Calculated properties

| Crystal | Case | Functional | Remark | Quadrupole coupling C_Q of ²H [MHz] | Field-gradient asymmetry η |
|---|---|---|---|---|---|
| amorphous InGaZnO4 | H atom (neighbours In at 1.87 Å (which has 5 O), Ga at 1.87 Å (4 O); nearest O at 2.49 and 2.68 Å) at interstitial H (charge -1; as H on metal; nearest metals Ga at 1.9 Å, In at 1.9 Å, Ga at 3.2 Å, Ga at 3.2 Å and Ga at 3.4 Å) | DFT-r2SCAN | such values missed their lab check, which had only other elements; a learned potential made the glass; usually not the lowest form at this charge; includes a lasting rearrangement of the glass | 0.052 | 0.23 |